a-InGaZnO4 obtained at a quenching rate of 270 K ps⁻¹, O atom (bonded to 2 In and 1 Ga at 1.84 to 2.14 Å), no defects, quench #5 by r2SCAN (remark: such values missed their lab check; a learned potential made the glass) → electric quadrupole coupling constant C_Q of the O-17 nucleus 6.09 MHz, asymmetry ηQ of the quadrupole coupling tensor 0.08
reaction TaF5(g) + 5/3 (CH3)3CNH2(g) → TaN(s) + 5/3 CH3C(CH2)CH3(g) + 1/3 N2(g) + 5 HF(g) by rev-vdW-DF2 (remark: this method missed its lab check, putting depositions too far uphill) → reaction energy (electronic) 5.25 eV, Gibbs free energy change at 200 °C for gaseous reactants and products each at 1 bar 2.09 eV, Gibbs free energy change at 300 °C for gaseous reactants and products each at 1 bar 1.50 eV, Gibbs free energy change at 400 °C for gaseous reactants and products each at 1 bar 0.91 eV
β-Si3N4(0001) slab terminated by 6.0 NH2 and 6.0 NH per square nanometer of surface, N atom (in C9H24HfN3; bonded to 2 C and Hf; accepting an H bond from N; one of 3 alike) of the adsorbed product of the step N-H* + Hf(NEtMe)4 → N-Hf(NEtMe)3* + HNEtMe, coverage = 0.67/nm2 by r2SCAN ΔSCF on r2SCAN+rVV10 geometries (remark: not checked against measurements; the product may have lower forms) → N 1s BE shift with respect to N attached to 2 C and one Hf in gas-phase tetrakis(ethylmethylamino)hafnium -1.48 eV, N 1s core-level shift in the initial-state approximation, referenced to N bonded to 2 C and one Hf in the free Hf(NEtMe)4 molecule -0.70 eV, contribution of final-state effects to the N 1s XPS shift relative to nitrogen bonded to 2 C and Hf in gaseous tetrakis(ethylmethylamido)hafnium -0.78 eV
H2S/diamond(100)-2×1 (bare, symmetric dimers), coverage 0.99 per nm², reacted: split into SH (on C) and H (on C), 1 S-H bond opened by rev-vdW-DF2//r2SCAN+rVV10 (remark: the same calculation in r2SCAN+rVV10 missed its lab check; other products may be lower) → reactive adsorption energy from the gas (negative if exothermic) -2.43 eV